Computed values

* α-cristobalite SiO₂(101) with a single-silanol density of 4.9 nm⁻², band of the bend of OH bonded to Si (mixed with the Si-O stretch of OH bonded to Si; the lower in wavenumber of 2 such; one mode per cell) at the reacting site before the step O-SiMe3* + AlMe2(OiPr) → O-AlMe(OiPr)* + SiMe4 (earlier: SiMe3(NMe2) binds at O-H and loses NMe2 as HNMe2), 1.6 nm² cell: rev-vdW-DF2 (remark: not checked against measurements) IR band intensity per simulation cell (electric field along the surface normal) 2.3 km/mol
* amorphous InGaZnO₄ surface carrying 6.9 × 10¹⁴ OH/cm², band of the bend of OH bonded to two Zn (the lower in wavenumber of 2 such; one mode per cell) at the reacting site before the step O-H* + O-SiH2(NHtBu)* → (O)2SiH2* + tBuNH2 (earlier: SiH2(NHtBu)2 binds at O-H and loses NHtBu as tBuNH2), 1.2 nm² cell: rev-vdW-DF2 (remark: not checked against measurements; one small patch, and a learned potential made the glass; less sure, as it couples to atoms that were held) IR band intensity per simulation cell (electric field along the surface normal) 1.8 km/mol
* (1̄11) facet of monoclinic HfO₂ hydroxylated to 2.3 terminal and 2.3 bridging OH sites per nm², band of the Si-O stretch of O bonded to three Hf and Si (mixed with the Hf-O stretch of O bonded to Hf and Si; one mode per cell) at the reacting site after the step O-H* + Si(nPr)Cl3 → O-Si(nPr)Cl2* + HCl, 1.3 nm² cell: DFT (PBEsol) (remark: not checked against measurements; the product may have lower forms; rough, from few k-points) per-cell infrared absorption intensity summed over x and y in the surface plane 210 km/mol
* clean Si(111)-2×2 with adatoms, band of the antisymmetric Si-H stretch of SiH2 bonded to Cl and Si (one mode per cell) at the reacting site after the step SiH2Cl2(g) → SiH2Cl* + Cl* (at an adatom and the nearest rest atom (bare Si and bare Si)), 1.5 nm² cell: rev-vdW-DF2 (remark: not checked against measurements; the product may have lower forms) IR band intensity per simulation cell (electric field along the surface normal) 0.0 km/mol
* Ru(0001) covered by a quarter monolayer of hcp-hollow O in a (2×2) structure, band of the C-H stretch of CH bonded to two C and two Ru (one mode per cell) at the reacting site after the step RuCp2 → C10H9Ru* + H* (RuCp2 dissociates at a C-H bond of a ring), 1.0 nm² cell: rev-vdW-DF2 (remark: not checked against measurements; the product may have lower forms) IR band intensity per simulation cell (electric field along the surface normal) 0.0 km/mol
* β-Si3N4(0001) with 6.0 NH2 and 6.0 NH per nm², band of the antisymmetric N-H stretch of NH2 bonded to Hf (3 modes per cell) at the reacting site after the step N-HfCl(NH2)2* + NH3 → N-Hf(NH2)3* + HCl (earlier: HfCl4 binds at N-H and loses Cl as HCl, then NH3 replaces the grafted group's Cl with NH2, releasing HCl (twice)), 1.5 nm² cell: rev-vdW-DF2 (remark: not checked against measurements; the product may have lower forms) IR band intensity per simulation cell (electric field along the surface normal) 0.1 km/mol
* hydroxylated α-Al2O3(0001), with 15.3 bridging OH per nm², band of the C-C stretch of CH bonded to two C and Ru (mixed with the bend of CH bonded to two C and Ru; the lower in wavenumber of 2 such; 2 modes per cell) at the reacting site after the step O-H* + Ru(EtCp)2 → O-Ru(EtCp)* + EtCpH, 1.4 nm² cell: DFT (PBEsol) (remark: not checked against measurements; the product may have lower forms) IR band intensity per simulation cell (electric field along the surface normal) 0.1 km/mol